DFT results

1. BaPbSn₂F₈ (#44): SevenNet-0 (machine-learned potential) formation energy -2.67 eV/atom
2. KNa₂Au₃BiSb (#160): SOGGA formation energy -0.30 eV/atom
3. CdMgZnS₃ (#9): PET-OMAD-S (machine-learned potential) formation energy -0.95 eV/atom
4. Sr₂NF (#227): PBEsol formation energy -1.92 eV/atom